At the transition-state theory on r2SCAN+rVV10 level, the reaction Si-CH3 + HCl → Si-Cl + CH4 of one molecule with one Si-CH3 bond in organosilicate glass (SiCOH) with one methyl group to each Si (modelled as Si22C22O33H66) (at one 1.84 Å bond picked for a low transition state, with the attacked Si bonded to 3 O and 1 C, and the leaving C to 3 H and 1 Si at angles of 111°, 111° and 112° to the bond) (remark: not checked against measurements; the glass is a bond-switching model; no tunnelling or back reaction) shows a log10 of the pre-exponential factor in s⁻¹ at 25 °C, including the zero-point contribution of 11.9, a log10 of the rate constant in s⁻¹ from the pre-reaction complex at 400 °C of -0.5, a log₁₀ k_eff (effective rate per bond in s⁻¹, equilibrium with 1 bar gas, 400 °C) of -3.9, a log10 of the pre-exponential factor in s⁻¹ at 400 °C, including the zero-point contribution of 12.1, a log10 of the rate constant in s⁻¹ from the pre-reaction complex at 900 °C of 4.9 and a log₁₀ k_eff (effective rate per bond in s⁻¹, equilibrium with 1 bar gas, 900 °C) of 0.3.
According to RPBE on rescaled r2SCAN geometries, C at a vacancy trap on the Os sublattice of OsAl (Pm-3m) (remark: not checked against measurements) has a log10 of the vacancy concentration per host atom required to trap 50% of the C at 100 °C of -4.2, a log10 of the vacancy concentration per host atom required to trap 50% of the C at 400 °C of -2.7 and a log10 of the vacancy concentration per host atom required to trap 50% of the C at 800 °C of -2.0.
According to PBEsol on r2SCAN geometries, interstitial Co in NiSi (Pnma) (remark: not checked against measurements; it pushes an atom of Ni off its site) has a dissolution energy of Co, referenced to bulk Co of 0.51 eV.
According to rev-vdW-DF2, the formation of Mo(NH)Cl2* and HCl* from Mo(HCl)(NH)Cl2* on the Mo/N-terminated (001) facet of β-phase Mo2N (remark: this method missed its lab check) has a forward barrier E_a,fwd, referenced to the adsorbed reactant of 0.27 eV.
According to r2SCAN meta-GGA, a perfect crystal of C11b WSi2 (pulled normal to (101) at 0 K with the lateral lattice held and no shear, in its smallest cell, which allows no slip, tension positive) has a σ_nn(ε = 18%) of 44.0 GPa, a σ_nn(ε = 21%) of 45.2 GPa, a σ_nn(ε = 24%) of 45.6 GPa, a σ_nn(ε = 24.75%) of 45.5 GPa, a σ_nn(ε = 25.5%) of 45.3 GPa and a σ_nn(ε = 27%) of 44.7 GPa.
According to optB88-vdW//rev-vdW-DF2, AlH(CH3)Cl* → Al(CH3)Cl* + H* on the Al-terminated Al3Ti(110) surface (remark: the same calculation in rev-vdW-DF2 missed its lab check) has a forward barrier E_a,fwd, referenced to the adsorbed reactant of 0.39 eV and a saddle-point energy with respect to the gaseous reactant of -1.36 eV.
At the r2SCAN molecular dynamics level, the recoil ejection of H3O from the surface of α-quartz SiO2(0001) with 9.7 geminal silanols per nm², then modified (added HCl: 4.2 per nm²) (kick along the outward normal to the group H3O as a whole, which has no covalent bonds to the surface and whose O is outermost, 1.44 nm² cell at 0 K, one trajectory after a recoil of 7.099 eV) shows a net spin moment inside the atomic spheres of the H3O at 6.37 fs of 0.00 μ_B, a net spin moment inside the atomic spheres of the H3O at 12.84 fs of 0.00 μ_B, a net spin moment inside the atomic spheres of the H3O at 19.56 fs of 0.00 μ_B, a net spin moment inside the atomic spheres of the H3O at 25.76 fs of 0.00 μ_B, a net spin moment inside the atomic spheres of the H3O at 33.71 fs of 0.00 μ_B and a net spin moment inside the atomic spheres of the H3O at 40.41 fs of 0.00 μ_B.
At the ωB97X-D3(BJ) level, gaseous GaMe(tBu) (name: (tert-butyl)(methyl)gallium) shows a Hirshfeld charge on Ga of 0.29 e, a Hirshfeld partial charge on the methyl (Me) ligand of -0.17 e, a net Hirshfeld charge on the tert-butyl fragment of -0.13 e, a Hirshfeld spin population ρ_spin(Ga) of 0.70, a Hirshfeld spin population on CH₃ of 0.12 and a Hirshfeld spin population on the tert-butyl ligand of 0.18.
At the HSE06 + Boltzmann transport with a constant relaxation time level, SrPtGe3 (I4mm) (structure optimized with r2SCAN) (remark: the same calculation in r2SCAN missed its lab check on Hall coefficients for a constant mean free path) shows a weak-field ordinary Hall coefficient at 295 K with the magnetic field along the a axis of 2.29 ×10⁻¹⁰ m³/C, a low-field ordinary R_H (295 K, H ∥ c) of 5.16 ×10⁻¹⁰ m³/C and an ordinary R_H at 295 K (low-field limit, directional average, negative if electron-like) of 3.25 ×10⁻¹⁰ m³/C.
At the HSE06 ΔSCF on r2SCAN geometries level, the F_O-v_O complex in argutite (GeO2) (charge +1, atom: F with 3 Ge at 1.87 to 2.09 Å, part of the defect) (remark: such values missed their lab check, which had only other elements) shows a F 1s core-level shift with respect to F_O in the +1 charge state of -0.56 eV.
According to HSE06 on r2SCAN geometries, an O atom (bonded to 2 In and 2 Zn; 2.94 Å from the defect) at interstitial H (charge -1; as a hydroxyl; nearest metals Zn at 2.7 Å, In at 2.7 Å, In at 2.8 Å, Zn at 2.8 Å and In at 3.0 Å) in amorphous In-Zn oxide (In:Zn = 1:1) (remark: such values missed their lab check; a learned potential made the glass; it may ionize in a larger cell; metals trap two of the electrons, and in HSE06 such forms are almost never as stable as charge +1; includes a lasting rearrangement of the glass) has a ¹⁷O NMR quadrupolar coupling parameter C_Q of -3.37 MHz.
According to transition-state theory on rev-vdW-DF2//r2SCAN+rVV10, the reaction MoO2Cl2 → MoOCl* + O* + Cl* (in which further bonds part too) on clean (001) surface of C54-TiSi2 (lateral cell area 1.57 nm², under 10 Pa of gas) (remark: this method missed its lab check on sticking probabilities; a lower path may exist; other bonds change too; the slab has a lower form; with estimated vibrations) has a log10 of the net rate per site in s⁻¹ at 150 °C, for this reaction in the absence of competing ones of 4.3, a log10 of the net rate per site in s⁻¹ at 250 °C, for this reaction in the absence of competing ones of 4.2, a log10 of the net rate per site in s⁻¹ at 350 °C, for this reaction in the absence of competing ones of 4.1 and a log10 of the net rate per site in s⁻¹ at 450 °C, for this reaction in the absence of competing ones of 3.9.
At the rev-vdW-DF2 level, the band of the N-H stretch of hydrogen-bonded NH2 bonded to Si (one mode per cell) at the reacting site after the step N-H* + Hf(NEtMe)4 → N-Hf(NEtMe)3* + HNEtMe on β-Si3N4(0001) with NH2 and NH coverages of 6.0 and 6.0 nm⁻² (1.5 nm² supercell) (remark: such values missed their lab check in r2SCAN+rVV10; the product may have lower forms) shows a harmonic vibrational frequency of 3264 cm⁻¹.
According to PBE0-D3(BJ)//ωB97X-D3(BJ), the gas-phase dissociative electron attachment e⁻ + Hf(CH2SiMe3)Cl3 → Hf(CH2SiMe3)Cl2⁻ + Cl (remark: not checked against measurements) has a thermodynamic threshold energy at 0 K of 4.38 eV.
According to r2SCAN-D4//ωB97X-D3(BJ), the gas-phase dissociative ionization e⁻ + SiMeF2 → SiF2 + CH3⁺ + 2 e⁻ (remark: not checked against measurements) has a thermodynamic threshold energy at 0 K of 12.09 eV.
According to PBE0-D3(BJ), the gas-phase reaction Cu(acac)2 + NH3 → Cu(NH2)(acac) + Hacac (acac: acetylacetonato) (remark: not checked against measurements) has an enthalpy of reaction at 298 K of 100.2 kJ/mol and a reaction entropy change at 298 K, 1 bar of 53 J/(mol K).
According to ωB97M-V/SMD//B3LYP-D4, the second intermediate in the aqueous cleavage of the Si-Si bond of SiH(OSiH3)(SiH3)-SiH3 (a cluster model of silicon's native oxide) by F⁻ (3 further explicit waters, etchant at 1 mol/L, associative path; at this point: with the bond broken and a new group on the center) has an IAO net charge q(Si) of the central atom of 1.28 e, an IAO charge q(Si) of the leaving atom of -0.30 e and a WBI of the newly formed Si–F bond of 0.57.
At the r2SCAN+rVV10 level, the 180° domain wall on (11-20) in wurtzite Al0.583Mg0.208Ti0.208N (the armchair inversion boundary, one random arrangement of 240 sites) shows a mean Al bond length inside a domain of 1.903 angstrom, a mean Mg bond length inside a domain of 2.055 angstrom, a mean Ti bond length inside a domain of 1.928 angstrom, a l_av(Al), domain wall of 1.898 angstrom, a l_av(Mg), domain wall of 2.061 angstrom and a l_av(Ti), domain wall of 1.926 angstrom.
According to scalar-relativistic CCSD(T), an isolated pair of neutral K and Bi atoms (lowest electronic state found, relative to the separate atoms) (remark: not checked against measurements; lacks spin-orbit coupling, which matters here) has a potential energy of interaction with the atoms 3 Å apart of -0.758 eV.
According to ωB97X-D3(BJ), gaseous PdH2 (name: palladium dihydride) (remark: a species has a lower, rearranged form) has a Hirshfeld charge on Pd of 0.35 e, a partial charge per H atom (Hirshfeld) of -0.18 e, a Hirshfeld spin population ρ_spin(Pd) of 1.37 and a Hirshfeld N_α − N_β for each H atom of 0.31.
According to HISS, near-interface regular Ga–O bond, a-Al2O3 on a-InGa3Zn2O8 (0.9 Å into the amorphous InGa3Zn2O8 from interface 2, total charge 0, reaction: Ga-O + H2 → Ga-H + H-O) (remark: one path at one site in one model; not checked against measurements) has a formation energy of the initial state from the neutral site and gas-phase H2 of 0.55 eV, a transition-state energy relative to the isolated neutral site and gas-phase H2 of 1.60 eV and an energy change from the isolated neutral site and gaseous H2 to the final state of 1.16 eV.
According to TASK on r2SCAN geometries, hexagonal ZnO (P63mc) with Si substituting for 2.78% of the Zn atoms (1.2×10²¹ cm⁻³) (neutral dopants in a periodic supercell, undoped r2SCAN lattice parameters, without SOC) (remark: not checked against measurements) has a scattering potential of the dopant for conduction electrons (product of cell volume and r.m.s. matrix element, wave vector change 0.60 Å⁻¹, 1.05 eV from the band edge) of 38 eV Å³.
According to PBEsol + transition-state theory with r2SCAN vibrations, Al3V (I4/mmm) (0.2 at.% excess Al, D022 structure) (remark: the same calculation in r2SCAN missed its lab check on diffusion in compounds; a lower path may exist) has a local Arrhenius slope −k_B ∂ln D/∂(1/T) at 300 °C for net-transport, non-tracer D of Al within the basal plane of 2.91 eV, a lg(D_⊥c/(cm²/s)) of Al, net-transport non-tracer diffusivity, T = 100 °C of -39.5, a lg(D_⊥c/(cm²/s)) of Al, net-transport non-tracer diffusivity, T = 300 °C of -25.8 and a lg(D_⊥c/(cm²/s)) of Al, net-transport non-tracer diffusivity, T = 400 °C of -22.0.
At the r2SCAN meta-GGA level, an N atom (bonded to 5 Ti at 2.13 to 2.21 Å and 1 Zr at 2.25 Å; in the electrode's outer plane) in a stack of amorphous ZrO2 capacitor with TiN(001) electrodes (remark: one small model of the interface; the stack has a lower, rebuilt form) shows a q_Bader(N) in the ground state of -1.84 e.
At the ωB97X-D3(BJ) level, gaseous MoO2(HCOO)Cl shows a net dipole moment of 3.50 D.
According to r2SCAN+rVV10, one HCl molecule in hybrid organosilica glass (SiCOH) with CH2 substituted for one in four bridging oxygens (simulation cell Si32C16O48H32) (passing through a ring of 9 Si, 3 C and 6 O at one periodic cell's bottleneck, centred 0.81 Å from the nearest atom of the undisturbed structure, closest contact 1.61 Å between H of the gas and O of the glass) (remark: not checked against measurements; the glass is a bond-switching model; the top is approximate, as no saddle converged) has an activation energy of permeability (peak of the lowest-barrier path across the glass, gas-phase reference) of 1.05 eV, an energy barrier for diffusion along the easiest path through the glass (highest point minus lowest-energy site) of 1.53 eV and a permeation-barrier zero-point correction ΔE_ZPE of 0.07 eV.
At the G₀W₀@r2SCAN + r2SCAN+rVV10 relaxation energies level, Ir_Mo in 2H-MoS2 (P6_3/mmc) (remark: spin-orbit coupling matters here, and is left out; less sure for a partly filled d or f shell; not converged with the cell's size; not checked against measurements) shows a (+/0) charge transition level above the VBM of 0.48 eV and a (0/-) charge transition level above the VBM of 0.81 eV.
According to ωB97M-V//r2SCAN+rVV10, SiF4 adsorbed on OH-terminated amorphous InGaZnO4 (6.9 OH nm⁻²) (coverage 0.86 × 10¹⁴ cm⁻², molecular state) (remark: not checked against measurements; one small patch, and a learned potential made the glass; the surface is metastable, as it has a lower form; a bond of the surface opens) has an adsorption energy E_ads (negative = exothermic) of -1.34 eV.
According to r2SCAN-D4//ωB97X-D3(BJ), the gas-phase dissociation HfMeCl3 → HfMeCl2 + Cl (remark: not checked against measurements) has a BDE at 0 K of 5.43 eV.
At the r2SCAN meta-GGA level, a single Ru adatom on the Al/Ru-terminated surface of the Os2Al3-type Ru2Al3(112) slab (bulk-truncated surface, most stable termination) (remark: this method missed its lab check on pure metals' adatoms; a lower path may exist; uses lower magnetic states in which it wasn't relaxed; this ideal face wouldn't be stable in equilibrium) shows a hopping barrier across [-110] of 1.82 eV and an Arrhenius activation energy for diffusion (formation + migration) at right angles to [-110], stoichiometric material at 300 °C of 2.87 eV.
According to r2SCAN-D4//ωB97X-D3(BJ), the CFClBr + F⁻ channel of DEA to gaseous CF2ClBr (remark: not checked against measurements) has a thermodynamic threshold energy at 0 K of 1.44 eV.
According to optB88-vdW//r2SCAN+rVV10, the reaction Hacac → C5H7O2* + H* (by C-H scission; Hacac = acetylacetone (enol)) on amorphous-like RuO2 layer on Ru(0001) with 3.8 surface OH per nm² (modelling Ru's native oxide) (1.57 nm² surface unit cell) (remark: r2SCAN+rVV10 missed its lab check on barriers; a structure isn't fully relaxed; its electronic state is in doubt; one patch of a glass that a learned potential made; the path was followed in a higher electronic state) has an activation barrier from the adsorbed state of 0.97 eV and an apparent barrier (transition state vs. separated reactants) of -0.24 eV.